First-principles data

When Ta$_\text{V}$ in trigonal vanadium palladium gold sulfide V$_2$PdAuS$_4$ in P$\bar{3}$m1 (1 in 8) is calculated with rev-vdW-DF2, the density of states within about 0.4 eV of the Fermi level is 0.392 states/eV per atom. We ran r²SCAN on tetragonal Mg-Ir-Cu compound Mg$_4$IrCu in P4/mmm and found that its density of states within about 0.4 eV of the Fermi level is 0.271 states/eV per atom. We ran PBEsol on monoclinic gallium aluminum oxide Ga$_2$Al$_3$O$_8$ in C2/m and found that its density of states within about 0.4 eV of the Fermi level is 0.385 states/eV per atom, its shear modulus (Hill average) is 80.39 GPa, its Young's modulus (Hill average) is 210.1 GPa, its Poisson's ratio (Hill average) is 0.307, its longitudinal speed of sound in a polycrystal is 7.960 km/s and its transverse speed of sound in a polycrystal is 4.201 km/s. We ran r2SCAN+SOC on a neutral S-on-Sn antisite in WTiSn2S8 in C2/m (24-atom cell) (remark: doubtful: the cell's symmetry or starting geometry may have kept it from a lower structure) and found that its density of states within about 0.4 eV of the Fermi level is 0.315 states/eV per atom. When cubic U-Ni-Zn compound UNi$_4$Zn in F$\bar{4}$3m is calculated with HSE06, the density of states within about 0.4 eV of the Fermi level is 0.668 states/eV per atom. When orthorhombic ZrFe$_4$SiGe in Cmmm is calculated with PBEsol+SOC, the density of states within about 0.4 eV of the Fermi level is 0.941 states/eV per atom, the largest spin moment on one atom is 0.992 μB and the largest orbital moment on one atom, in size is 0.036 μB. When orthorhombic Au-Al compound AuAl in Pnma is calculated with MS-PBEl, the density of states within about 0.4 eV of the Fermi level is 0.233 states/eV per atom. We ran LDA on neutral Va$_\text{V}$ in tetragonal titanium vanadium antimonide TiV$_2$Sb in P4$_2$/mmc (32-atom cell) and found that its density of states within about 0.4 eV of the Fermi level is 1.244 states/eV per atom. When Ag$_\text{Hg}$ in cubic rubidium sodium mercury fluoride Rb$_2$NaHgF$_6$ in Fm$\bar{3}$m (1 in 4) is calculated with PBEsol (remark: doubtful: the average over energy may be far from the value at the Fermi level itself, and can even change the other way), the density of states within about 0.4 eV of the Fermi level is 0.495 states/eV per atom. When Cu$_\text{Pd}$ (site 4 of 4) in monoclinic Ta-Pd compound TaPd$_3$ in P2$_1$/m (1 in 24) is calculated with HSE06, the density of states within about 0.4 eV of the Fermi level is 0.332 states/eV per atom. We ran PBEsol on V substituting for W in hP12-WB2 in P63/mmc (1 in 16) and found that its density of states within about 0.4 eV of the Fermi level is 0.268 states/eV per atom. We ran PBEsol on Ga substituting for Zn in Zr5ZnSn3 in P63/mcm (1 in 4) and found that its density of states within about 0.4 eV of the Fermi level is 0.676 states/eV per atom. When Hf$_\text{Zr}$ in orthorhombic ZrI$_2$Cl in Ama2 (1 in 8) is calculated with HSE06+D3(BJ), the density of states within about 0.4 eV of the Fermi level is 0.166 states/eV per atom. We ran LDA on Zr6GaO in R-3 and found that its density of states within about 0.4 eV of the Fermi level is 0.916 states/eV per atom. When As$_\text{Ge}$ (site 1 of 3) in tetragonal lanthanum nickel manganese germanide La$_2$Ni$_3$MnGe$_4$ in P$\bar{4}$m2 (1 in 16) is calculated with PBEsol, the density of states within about 0.4 eV of the Fermi level is 0.618 states/eV per atom, the spin polarisation near the Fermi level is 6.11 %, the net spin moment of the cell is 10.42 μB and the largest spin moment on one atom is 2.870 μB. We ran PBEsol on monoclinic Ni-Ag-In compound NiAg$_8$In$_5$ in Pm and found that its density of states within about 0.4 eV of the Fermi level is 0.342 states/eV per atom.